A Si–O defect pair (Si_As–O_As) in zinc-blende gallium monoarsenide [#216] (charge -1, spin 1/2, about C1 symmetry, nucleus: As with 4 Ga at 2.44 to 2.47 Å, 2.47 Å from the atom with the most spin) was studied in DD-PBE0 on HSE06 geometries (remark: this charge is never the stable one; the isotropic part lacks core polarization), where its isotropic hyperfine coupling to arsenic-75 equals 91.7 MHz and its axial component T of the As-75 hyperfine tensor (A∥ = a_iso + 2T) equals 13.8 MHz.